Formula & Case & Theory & Result \\
\hline
gaseous MnCp(C2H4)(CO)2⁺ & cation of: dicarbonyl(cyclopentadienyl)(ethylene)manganese & ωB97M-V//ωB97X-D3(BJ) & lowest-energy spin multiplicity 2 \\
gaseous W(CH3O)3Br2 & - & ωB97M-V//ωB97X-D3(BJ) & 2S+1 (ground state) 2 \\